Computed values

A Zn atom (bonded to 4 O at 1.89 to 2.40 Å) in low-density amorphous InGaZnO4 (5.53 g/cm³) (sample 8, generated by quenching, no defect introduced) was studied in HSE06 on r2SCAN geometries (remark: such values missed their lab check; a learned potential made the glass), where its ⁶⁷Zn quadrupolar coupling constant C_Q equals 41.8 MHz.